DFT results

According to PBEsol, the (100) surface plane of Cs3TaO4 (I-42m, no. 121) (d_slab = 12.2 Å) has an ionization energy of 4.52 eV.

According to PBEsol, the (100) surface plane of Cd3Zn2S3Te2 (I-4m2, no. 119) (d_slab = 6.3 Å) has an ionization energy of 5.15 eV.

At the HISS level, a sheet of Bi2OS2 shows an ionization energy of 6.18 eV.

According to r2SCAN, the (100) surface of Mn4CuO8 (C2/m) (7.6 Å film) has an ionization energy of 4.75 eV.